When RhCuAl [P3m1] is calculated with PBEsol, the energy of formation is -0.26 eV per atom.
We ran MACE-MPA-0 (machine-learned potential) on Ag6InSn [P4/mmm] and found that its energy of formation is -0.03 eV per atom.
When Ba2PbSnO6 [P4/mmm] is calculated with WC (remark: doubtful: it includes the strain energy of another functional's geometry), the energy of formation is -1.95 eV per atom.
We ran PET-MAD-S 1.6 (machine-learned potential) on sphalerite ZnTe and found that its energy of formation is -0.60 eV per atom. Experimentally, it has a formation enthalpy of -120.5 kJ/mol (zincblende, 298 K).
When SmMo2Co10 [Immm] is calculated with PBE, the energy of formation is -0.01 eV per atom.
When Ta2Si4C3Ge3 [P3m1] is calculated with optB88-vdW (remark: doubtful: it includes the strain energy of another functional's geometry), the energy of formation is 0.24 eV per atom.
When ordered CsCl0.8I0.2 [P4/mmm] is calculated with PBEsol (remark: doubtful: it includes the strain energy of another functional's geometry), the energy of formation is -1.86 eV per atom.
We ran PBE on MnFe2 [C2/m] (remark: doubtful: it includes the strain energy of another functional's geometry) and found that its energy of formation is 0.06 eV per atom.
We ran optB86b-vdW on TaW2MoS8 [Pmm2] and found that its energy of formation is -1.06 eV per atom.
We ran PBEsol on Cd3SnS4 [Cmmm] and found that its energy of formation is -0.51 eV per atom.
We ran MACE-MPA-0 (machine-learned potential) on Mn2Ir3Au3 [P-4m2] and found that its energy of formation is 0.07 eV per atom.
When Cd2ZnSe3 [P3m1] is calculated with WC (remark: doubtful: it includes the strain energy of another functional's geometry), the energy of formation is -0.58 eV per atom.
When Sn2GeSiO8 [Cmmm] is calculated with PBE, the energy of formation is -1.72 eV per atom.
We ran r2SCAN on Mg2CdWO6 [Imm2] and found that its energy of formation is -2.17 eV per atom.
When β-Ga2O3 [C2/m] is calculated with PBEsol (remark: doubtful: it includes the strain energy of another functional's geometry), the energy of formation is -1.88 eV per atom. Experiment gives Ga2O3 (C2/m) a formation enthalpy of -1079 kJ/mol.
We ran PBE on Ta3MoC4 [Pm-3m] and found that its energy of formation is -0.45 eV per atom.
When BaCaZr2O6 [P4/mmm] is calculated with r2SCAN (remark: doubtful: it includes the strain energy of another functional's geometry), the energy of formation is -3.54 eV per atom.
We ran revPBE on a 2D form of BiSbSeTe2 and found that its energy of formation is -0.26 eV per atom.
We ran PET-OMat-S (machine-learned potential) on Rb2CdHfSe4 [P-6m2] and found that its energy of formation is -0.82 eV per atom.
We ran PBEsol on Rb2Cu2Ti2PN3 [Fmm2] and found that its energy of formation is -0.62 eV per atom.
We ran PET-MAD-S 1.6 (machine-learned potential) on In2AlNSb2 [I-4m2] and found that its energy of formation is 0.04 eV per atom.
We ran rSCAN on Mo2SSe2Te [P3m1] (remark: doubtful: it includes the strain energy of another functional's geometry) and found that its energy of formation is -0.65 eV per atom.
When PbHfO2S [P4/mmm] is calculated with PBEsol, the energy of formation is -2.13 eV per atom.
We ran MACE-MPA-0 (machine-learned potential) on TiReS3Se [P3m1] (remark: doubtful: it includes the strain energy of another functional's geometry) and found that its energy of formation is -0.65 eV per atom.